Simulation summary

| Crystal | Symmetry | Functional | Result |
|---|---|---|---|
| chalcopyrite AgAlSe$_2$ | - | r2SCAN | electronic permittivity by r2SCAN 6.16 |
| BaS$_2$O$_3$ | P2$_1$/m | r²SCAN+rVV10 | formation energy -1.96 eV/atom |
| cesium sodium thallium fluoride Cs$_2$NaTlF$_6$ | Fm$\bar{3}$m | r²SCAN+rVV10 | shear modulus 23 GPa; Young's modulus 60 GPa |
| NbNi5Te2 | I4/mmm | r²SCAN+rVV10 | density 8.15 g/cm³; energy above competing phases 31 meV/atom; cohesive energy 4.77 eV/atom; states at Fermi level 0.47 per eV per atom |
| YMn2O4 | I41/a | r2SCAN | density 5.60 g/cm³; energy above competing phases 31 meV/atom; cohesive energy 5.81 eV/atom |
| FeTlAs | P4/mmm | PBE | volume 21.9 Å³/atom |
| barium ruthenium boride BaRu$_4$B$_4$ | P4$_2$/n | PBE | formation energy -0.24 eV/atom |
| magnesium nickel manganese oxide Mg$_3$NiMn$_2$O$_6$ | P$\bar{3}$m1 | r²SCAN+U | net magnetic moment 0.00 μB/atom |